First-principles data

lead zirconate titanate 50/50 (Pmm2, orthorhombic), +1% biaxial strain in the (001) plane, other dimensions held; HSE06 hybrid DFT; theoretical direct band gap 3.629 eV
AlGaN2 (P3m1, trigonal), +1.2% biaxial strain in the (0001) plane; PET-OMat-S (machine-learned potential); total energy per atom referenced to zero strain 4.154 meV atom⁻¹; average in-plane normal stress (+ tensile, − compressive) 4.856 GPa